Calculated properties

At the mBJ level, GaAl3As3Bi (space group Pmm2, #25) shows a calculated band gap of 1.08 eV.
At the GGA-PBEsol level, Co2ZnGe (space group Cmmm) (remark: doubtful: it relaxed to a cell whose proportions differ from the given one's by over 8%) shows a calculated band gap of 0.00 eV.
According to HSE06+D3(BJ), SnAl2ZnO6 (space group P-3m1, #164) ((0001) in-plane biaxial strain of +0.8%) has a calculated band gap of 0.47 eV.
At the HSE12s level, TiMo3 (space group Immm) shows a calculated band gap of 0.00 eV.